Computed values

Compound	Case	Functional	Quadrupole coupling constant CQ(²⁷Al) [MHz]	net spin within the atom's Voronoi cell [electrons]
wurtzite AlN	Y–Y complex (Y(Al)–Y(Al)), charge -1, spin 1/2, about Cs symmetry, nucleus: Al with 4 N at 1.87 to 1.90 Å, 5.33 Å from the atom with the most spin	DD-PBE0 on HSE06 geometries	2.41	0.009